| crystal | symmetry | case | theory | result |
|---|---|---|---|---|
| HfZrTi2P2 | Pmc2_1 | - | r²SCAN | shear modulus 98 GPa; Young's modulus 245 GPa |
| Cu2GaAlS4 | I-4 | - | an optimally tuned hybrid with spin-orbit coupling | calculated band gap 2.92 eV |
| Ba4Pt3O9 | P1 | start: r²SCAN | GW (G₀W₀@r2SCAN) | calculated band gap 3.81 eV |
| YAlCO | P63mc | - | HSE | calculated least direct gap 3.13 eV; density 4.50 g/cm³; energy above competing phases 27 meV/atom |
| CsCl-type TiTc | - | - | r²SCAN | shear modulus 73 GPa; Young's modulus 196 GPa |
| LiGaSn2Se6 | Cc | - | HSEsol | formation energy -0.62 eV/atom |
| ZrTe2 | P-3m1 | - | vdW-DF3-opt2 | magnetic moment 0.00 μB/atom |
| minrecordite (CaZn(CO3)2) | - | - | Boltzmann equation in r2SCAN | share of the lattice thermal conductivity that is tunnelling between modes at 300 K by the Boltzmann equation in r2SCAN 10.21 %; ratio of the best direction's lattice thermal conductivity to the worst's at 300 K by the Boltzmann equation in r2SCAN 1.16; lattice thermal conductivity in its worst direction at 300 K by the Boltzmann equation in r2SCAN 3.87 W/(m K); mean width of the phonons, as a share of their frequency, at 300 K by the Boltzmann equation in r2SCAN 2.87 %; mean lattice thermal conductivity in r2SCAN at 300 K 4.3 W/(m K) |